compound	symmetry	case	functional	remark	result
HfTa2N	P4/nmm	at 4 GPa	HSE06 hybrid DFT	-	density of states within about 0.2 eV of the Fermi energy 0.449 states/eV per atom
ordered In0.25Ga0.5Al0.25	R-3m	-	r2SCAN+SOC	-	density of states within about 0.2 eV of the Fermi energy 0.402 states/eV per atom; avg. Fermi velocity vF 12.10 10⁵ m/s
Cd4 Co1	I4/m	ε_biax = +2.25% in the (001) plane, all other strains zero	DFT (PBEsol)	-	density of states within about 0.2 eV of the Fermi energy 0.493 states/eV per atom; elastic strain energy 6.463 meV atom⁻¹; mean biaxial stress (tension positive) 2.165 GPa
Pd2 V1 Zn1	P4/mmm	fixed VPd2Au cell	DFT (PBEsol)	-	density of states within about 0.2 eV of the Fermi energy 0.630 states/eV per atom; avg. Fermi velocity vF 4.157 10⁵ m/s; orientationally averaged unscreened plasma frequency 4.744 eV; basal-plane Drude plasma energy ħω_p 4.680 eV; Drude plasma energy ħω_p along the c axis 4.869 eV; orientation-averaged ρλ product 10.92 10⁻¹⁶ Ω m²
YAuIn5	P4/mmm	-	PBEsol+SOC	-	density of states within about 0.2 eV of the Fermi energy 0.436 states/eV per atom
In2 Pt1	Fm-3m	biaxial ε∥ = -2.4%, (111) plane	r2SCAN meta-GGA	-	density of states within about 0.2 eV of the Fermi energy 0.361 states/eV per atom; avg. Fermi velocity vF 11.76 10⁵ m/s; elastic strain energy 11.61 meV atom⁻¹; mean biaxial stress (tension positive) -3.363 GPa
Ag1 Ni1 Y1 Zn1	R3m	-	MS2	-	density of states within about 0.2 eV of the Fermi energy 0.586 states/eV per atom; avg. Fermi velocity vF 5.051 10⁵ m/s
Fe2 Ga1 Y2	Immm	-	HSE06 hybrid DFT	-	density of states within about 0.2 eV of the Fermi energy 0.385 states/eV per atom; spin polarization P close to the Fermi level -14.28 %; maximum local spin moment 3.026 μ_B
Au2 Ba1 Bi2	P21/m	-	HSE06 hybrid DFT	-	density of states within about 0.2 eV of the Fermi energy 0.302 states/eV per atom
As1 Zr2	P-62m	fixed Ti2As cell	optB88-vdW	doubtful: the average over energy may be far from the value at the Fermi level itself, and can even change the other way	density of states within about 0.2 eV of the Fermi energy 0.678 states/eV per atom
C5Ge2Si3	Imm2	-	DFT (PBEsol)	-	density of states within about 0.2 eV of the Fermi energy 0.312 states/eV per atom
Ba1 F1 Mn1 P1	P4/nmm	-	DFT (PBEsol)	-	density of states within about 0.2 eV of the Fermi energy 0.630 states/eV per atom; spin polarization P close to the Fermi level -73.87 %; maximum local spin moment 1.347 μ_B
Fe3Pt3Sb2As	P-6	-	PBEsol+SOC	-	density of states within about 0.2 eV of the Fermi energy 0.846 states/eV per atom; maximum local spin moment 2.712 μ_B; maximum absolute local orbital moment 0.063 μ_B
Ge1 Ta1	Cmcm	fixed HfGe cell	r2SCAN+SOC	-	density of states within about 0.2 eV of the Fermi energy 0.636 states/eV per atom
Li2PdGa	F-43m	-	optB88-vdW	-	density of states within about 0.2 eV of the Fermi energy 0.370 states/eV per atom; avg. Fermi velocity vF 8.404 10⁵ m/s
Hf1 Ir2 Zn1	P4/mmm	-	r2SCAN+SOC	-	density of states within about 0.2 eV of the Fermi energy 0.183 states/eV per atom; avg. Fermi velocity vF 5.618 10⁵ m/s
As1 Ca1 Sn2	P4/mmm	fixed CaSn2Sb cell	SOGGA	-	density of states within about 0.2 eV of the Fermi energy 0.548 states/eV per atom; avg. Fermi velocity vF 6.861 10⁵ m/s
Al8 Ge1	I4/mmm	-	OFR2	-	density of states within about 0.2 eV of the Fermi energy 0.398 states/eV per atom
Au2 Ca1 Ga1 Ge1	I4mm	-	DFT (PBEsol)	-	density of states within about 0.2 eV of the Fermi energy 0.394 states/eV per atom; orientationally averaged unscreened plasma frequency 5.717 eV; basal-plane Drude plasma energy ħω_p 5.444 eV; Drude plasma energy ħω_p along the c axis 6.227 eV; orientation-averaged ρλ product 12.85 10⁻¹⁶ Ω m²; basal-plane ρλ 13.22 10⁻¹⁶ Ω m²
Ir1 Ru7	Fm-3m	-	optB86b-vdW	-	density of states within about 0.2 eV of the Fermi energy 0.999 states/eV per atom
PtPd2Al	P4/mmm	on the lattice of PtPd2In	r2SCAN meta-GGA	-	density of states within about 0.2 eV of the Fermi energy 0.781 states/eV per atom; avg. Fermi velocity vF 3.733 10⁵ m/s
In3Al2NSb4	R3m	-	DFT-LDA	-	density of states within about 0.2 eV of the Fermi energy 0.164 states/eV per atom
Al3 Ca1 Ru2	P4/mmm	-	r2SCAN meta-GGA	-	density of states within about 0.2 eV of the Fermi energy 0.480 states/eV per atom
Al1 Cu1 Ru2	Pmmm	fixed Pt2CuAl cell	DFT-LDA	-	density of states within about 0.2 eV of the Fermi energy 1.377 states/eV per atom; avg. Fermi velocity vF 3.048 10⁵ m/s